## MnFe3 (space group P4/mmm), (110) surface, 5.9 Å film
PBEsol results
remark: doubtful
mean NN distance: 2.381 angstrom
separation of the film's two opposite outermost atomic planes: 3.948 angstrom
minimum nearest-neighbour distance: 2.355 angstrom

## Ca2ZnNAs (space group P2_1/m), (010) slab, 5.7 Å film
HSE06 results
mean NN distance: 2.194 angstrom
separation of the film's two opposite outermost atomic planes: 5.101 angstrom
minimum nearest-neighbour distance: 1.833 angstrom

## Pt8Ni (space group I4/mmm), (100) slab, 4.1 Å film
PBEsol results
mean NN distance: 2.606 angstrom
separation of the film's two opposite outermost atomic planes: 2.577 angstrom
minimum nearest-neighbour distance: 2.557 angstrom

## IrRhCoAl3 (space group P4mm), (110) slab, 4.2 Å film
r2SCAN results
mean NN distance: 2.490 angstrom
separation of the film's two opposite outermost atomic planes: 2.330 angstrom
minimum nearest-neighbour distance: 2.462 angstrom